Crystal  Symmetry  System  Functional  E(ε) − E(0) [meV per atom]  Average of the two in-plane principal stresses (tension taken as positive) [GPa]
Sn3Ge2Si7  P3m1  +2% biaxial strain in (11-20), no Poisson relaxation  r2SCAN meta-GGA  10.58  3.381